How well do first-principles methods describe orthorhombic CaVO3 (Pnma)?

### Density
| source | value | notes |
|---|---|---|
| r²SCAN+U+rVV10 | 4.32 g/cm³ | calculated |
| GGA-PBEsol | 4.42 g/cm³ | calculated |
| r²SCAN | 4.33 g/cm³ | calculated |
| HSE06 | 4.31 g/cm³ | calculated |
| r²SCAN+U | 4.29 g/cm³ | calculated |
| expt. | 4.291 g/cm³ | perovskite type, X-ray cell volume |

### Debye temperature
| source | value | notes |
|---|---|---|
| r²SCAN+U | 725 K | calculated |
| r²SCAN | 766 K | calculated |
| PET-OMAD-S (machine-learned potential) | 719.1 K | calculated |
| GGA-PBEsol | 750.6 K | calculated |
| expt. | 368 K | - |